Computed values

Task: estimate the DFT-PBEsol result for Ca<sub>5</sub>Al<sub>4</sub>Sn (P4/mmm).
Answer: formation energy -0.30 eV atom⁻¹

Q: What does EAM (force field) give for PdAl<sub>8</sub> (I4/mmm)?
A: The V/N is 16.4 Å3/atom.

Task: estimate the DFT (r2SCAN) result for LiCu8 (I4/mmm).
Answer: formation energy 0.00 eV atom⁻¹

Q: What does DFT (r2SCAN) give for Fe<sub>5</sub>Ge (P-3m1) (no spin)?
A: The V/N is 10.8 Å3/atom.

Task: estimate the rVV10 result for C28H14F2N4 (P-1).
Answer: lowest optical phonon frequency at Γ (imaginary shown as negative) 48.35 cm⁻¹

Task: estimate the MS2 result for NaCaSbCl<sub>6</sub> (P312) (remark: doubtful: it includes the strain energy of another functional's geometry).
Answer: formation energy -1.69 eV atom⁻¹

Q: What does DFT-PBEsol give for RuCoNi<sub>2</sub> (Imm2)?
A: The V/N is 11.3 Å3/atom.

Q: What does DFT-PBEsol give for Mg<sub>3</sub>Cd<sub>3</sub>S<sub>4</sub>Se<sub>2</sub> (P3m1) (+1.5% biaxial strain in the (0001) plane)?
A: The electron effective mass is 0.17 m₀.

Q: What does DFT-PBEsol give for Na<sub>2</sub>LuScTe<sub>4</sub> (P2/m)?
A: The incompressibility is 34 GPa.

Task: estimate the DFT-PBEsol result for RuCo<sub>4</sub>Ni (P3m1).
Answer: ρ 9.984 g/cm3, average nearest-neighbor distance 2.445 angstrom, a-axis lattice constant 2.524 angstrom, length of lattice vector c 11.92 angstrom and ⟨d<sub>NN</sub>⟩ (Ru site, 12-fold coordination) 2.522 angstrom

Task: estimate the DFT (r2SCAN) result for Hf<sub>4</sub>InGa (C2/m).
Answer: ⟨d<sub>NN</sub>⟩ (Hf site, 12-fold coordination) 3.112 angstrom

Q: What does PBEsol+DMFT give for V6CSb (R-3)?
A: The largest screened d-shell local moment in the paramagnetic phase is 0.253 Bohr magnetons, the largest instantaneous d-shell magnetic moment is 1.895 Bohr magnetons and the mass enhancement m*/m is 1.314.

Task: estimate the AM05 result for MnB<sub>4</sub> (Pnnm) (+0.75% uniaxial strain along [100]).
Answer: D(E) averaged from about 0.2 eV below to about 0.2 eV above E<sub>F</sub> 0.212 states/eV per atom, spin polarization near the Fermi level -9.26 % and largest on-site spin moment 0.535 Bohr magnetons

Task: estimate the PBEsol+D3(BJ) result for GaAlSe<sub>2</sub> (P-6m2).
Answer: directionally averaged hole effective mass (harmonic mean) 0.275 m₀

Q: What does hybrid DFT (HSE06) give for Sc<sub>3</sub>SnN<sub>2</sub> (P6<sub>3</sub>/mmc) (at 6 GPa)?
A: The calculated E<sub>g</sub> is 0.00 eV.

Task: estimate the DFT-PBEsol result for SnGeSi<sub>4</sub> (P3m1).
Answer: formation energy 0.09 eV atom⁻¹

Task: estimate the DFT-PBEsol result for MoFeGa (Imm2) (spins up-up-down).
Answer: net magnetization 0.00 μB per atom

Q: What does MACE-MPA-0 (machine-learned potential) give for CoRh<sub>3</sub>Bi<sub>4</sub>P<sub>4</sub> (P1)?
A: The lowest optical phonon frequency at Γ (imaginary shown as negative) is 53.62 cm⁻¹.

Q: What does GAM give for NiCo<sub>2</sub>Ge<sub>2</sub> (P4/mbm) (at 5 GPa)?
A: The D(E) averaged from about 0.2 eV below to about 0.2 eV above E<sub>F</sub> is 0.750 states/eV per atom.

Q: What does BEEF-vdW give for Mg<sub>6</sub>MnO<sub>8</sub> (Fm-3m)?
A: The V/N is 10.1 Å3/atom.

Task: estimate the DFT-PBEsol result for InGa<sub>3</sub>P<sub>3</sub>Sb (P3m1).
Answer: ρ 4.768 g/cm3, average nearest-neighbor distance 2.421 angstrom, a-axis lattice constant 4.032 angstrom, length of lattice vector c 13.32 angstrom and ⟨d<sub>NN</sub>⟩ (P site, 4-fold coordination) 2.449 angstrom

Q: What does MS-PBEl give for LaIrCu (Imma)?
A: The D(E) averaged from about 0.2 eV below to about 0.2 eV above E<sub>F</sub> is 0.462 states/eV per atom.

Q: What does PET-MAD-S 1.6 (machine-learned potential) give for SnSi<sub>4</sub> (I4<sub>1</sub>/amd)?
A: The Hill-averaged shear modulus G<sub>H</sub> is 42.99 GPa, the Young's modulus (Voigt–Reuss–Hill average) is 108.3 GPa, the elastic stiffness constant C<sub>11</sub> is 138.0 GPa, the elastic stiffness constant C<sub>12</sub> is 33.17 GPa, the elastic stiffness constant C<sub>13</sub> is 53.65 GPa and the elastic stiffness constant C<sub>33</sub> is 118.6 GPa.

Q: What does rVV10 give for O (Cmme)?
A: The Hill-averaged shear modulus G<sub>H</sub> is 5.75 GPa, the Young's modulus (Voigt–Reuss–Hill average) is 15.41 GPa, the total energy with respect to the C2/m structure is -90.49 meV atom⁻¹ and the ν<sub>H</sub> is 0.339.